Simulation summary

WOs3 (P63/mmc) by r2SCAN meta-GGA → calculated density 21.68 g/cc, energy relative to the most stable decomposition products -4 meV per atom, cohesive energy per atom 8.13 eV per atom, DOS(E<sub>F</sub>) 0.79 per eV per atom
CuScS2 (P3m1) by r2SCAN meta-GGA → calculated density 3.96 g/cc, energy relative to the most stable decomposition products -30 meV per atom, cohesive energy per atom 4.95 eV per atom
GaSi<sub>3</sub>N<sub>5</sub> (Pm) by r2SCAN meta-GGA → calculated density 3.90 g/cc, energy relative to the most stable decomposition products 70 meV per atom, cohesive energy per atom 5.60 eV per atom
BiCuTiO4 (Aem2) by r2SCAN+rVV10 → calculated density 7.17 g/cc, energy relative to the most stable decomposition products 39 meV per atom, cohesive energy per atom 5.32 eV per atom
B2 ZnRh, non-spin-polarized by r2SCAN meta-GGA → calculated density 10.50 g/cc, cohesive energy per atom 3.89 eV per atom, DOS(E<sub>F</sub>) 0.467 per eV per atom
C<sub>7</sub>HN (Pnma) by r2SCAN meta-GGA → calculated density 1.88 g/cc, energy relative to the most stable decomposition products 117 meV per atom, cohesive energy per atom 6.65 eV per atom
FeRhO<sub>6</sub>S (P1) by r2SCAN+U+rVV10 → calculated density 4.88 g/cc, energy relative to the most stable decomposition products 69 meV per atom
Al<sub>2</sub>KSbO<sub>6</sub> (C2/m) by r2SCAN meta-GGA → calculated density 3.93 g/cc, energy relative to the most stable decomposition products 17 meV per atom, cohesive energy per atom 5.29 eV per atom
Cu<sub>5</sub>Co<sub>3</sub> (P4/mmm) by r2SCAN meta-GGA → calculated density 9.14 g/cc, energy relative to the most stable decomposition products 45 meV per atom, cohesive energy per atom 4.16 eV per atom, DOS(E<sub>F</sub>) 0.43 per eV per atom
VAlBO<sub>5</sub> (Pnnm) by r2SCAN+U → calculated density 3.53 g/cc, energy relative to the most stable decomposition products 74 meV per atom
VO(PO4) (P4/n) by r2SCAN+rVV10 → calculated density 3.41 g/cc, energy relative to the most stable decomposition products 21 meV per atom, cohesive energy per atom 5.70 eV per atom
RuIrO5 (C2221) by r2SCAN+rVV10 → calculated density 8.49 g/cc, energy relative to the most stable decomposition products 26 meV per atom, cohesive energy per atom 5.02 eV per atom, DOS(E<sub>F</sub>) 0.48 per eV per atom